| compound | functional | shortest I–Nb bond length between adsorbate and surface [Å] | shortest I–Si bond length between adsorbate and surface [Å] | Br–Si bond distance in the adsorbate [Å] | d_max(Si-I) within the adsorbate [Å] |
|---|---|---|---|---|---|
| SiBrI3 adsorbed on Si-terminated NbSi2(10-12) | rev-vdW-DF2 | 2.94 | 2.96 | 2.24 | 2.66 |